Computed values

Calculations on the reaction [C4H9S]* + MoO2Cl2 → Cl* + [C4H9S]MoO2Cl at a full inhibitor layer of butanethiol (bound by BuSH → C4H9S* + H*; 0.7 per nm²) on dried a-SiO₂ with strained, exposed Si sites and 1.4 free OH/nm² (1.45 nm² cell, gas at 10 Pa) with transition-state theory on rev-vdW-DF2//r2SCAN+rVV10 (remark: not checked against measurements; one patch of a glass that a learned potential made; the slab has a lower form; with estimated vibrations) yield an Arrhenius activation energy of the surface reaction starting from the adsorbed state at 400 °C of 0.93 eV, a base-10 logarithm of the unimolecular rate constant from the adsorbed state in s⁻¹ at 400 °C of 4.8, a log10 of the backward rate constant (s⁻¹) at 400 °C of 5.9 and a log10 of the reactive sticking probability at 400 °C of -8.7.
With transition-state theory on optB88-vdW//r2SCAN+rVV10, we obtain for the reaction O-H* + SiMe2(NMe2)2 → O-SiMe2(NMe2)* + HNMe2 (SiMe2(NMe2)2 = bis(dimethylamino)dimethylsilane) on Cu2O(100) with 5.6 bridging OH per nm² (a model of copper's native oxide) (1.43 nm² cell, gas at 10 Pa) (remark: r2SCAN+rVV10 missed its lab check on sticking probabilities) an Arrhenius activation energy of the surface reaction starting from the adsorbed state at 250 °C of 0.89 eV, a base-10 logarithm of the unimolecular rate constant from the adsorbed state in s⁻¹ at 250 °C of 3.6, a log10 of the backward rate constant (s⁻¹) at 250 °C of -3.5 and a log10 of the reactive sticking probability at 250 °C of -6.0.
With transition-state theory on r2SCAN+rVV10, we obtain for the reaction MoCp2H2 → MoH(C5H5)2* + H* (MoCp2H2 = bis(cyclopentadienyl)dihydridomolybdenum) on bare Cu(111) (0.88 nm² cell, gas at 10 Pa) (remark: this method missed its lab check on sticking probabilities) an Arrhenius activation energy of the surface reaction starting from the adsorbed state at 250 °C of 0.51 eV, a log10 of the prefactor of the reaction from the adsorbed state in s⁻¹ at 250 °C of 13.3, a base-10 logarithm of the unimolecular rate constant from the adsorbed state in s⁻¹ at 250 °C of 8.4, a log10 of the backward rate constant (s⁻¹) at 250 °C of 11.3 and a log10 of the reactive sticking probability at 250 °C of 0.0.
With transition-state theory on r2SCAN+rVV10, we obtain for the reaction Ru(tmm)(CO)3 → Ru(tmm)(CO)2* + CO* (Ru(tmm)(CO)3 = tricarbonyl(trimethylenemethane)ruthenium) at a full inhibitor layer of aniline (bound by aniline → C6H6N* + ½ H2; 4.5 per nm²), less one molecule per cell, on bare TiN(100) (1.78 nm² cell, gas at 10 Pa) (remark: not checked against measurements; from a constrained structure, not a true saddle; with estimated vibrations) an Arrhenius activation energy of the surface reaction starting from the adsorbed state at 250 °C of 0.68 eV, a log10 of the prefactor of the reaction from the adsorbed state in s⁻¹ at 250 °C of 13.1, a base-10 logarithm of the unimolecular rate constant from the adsorbed state in s⁻¹ at 250 °C of 6.6, a log10 of the backward rate constant (s⁻¹) at 250 °C of 10.3 and a log10 of forward reaction events per site per second at 250 °C, disregarding the reverse reaction of -4.3.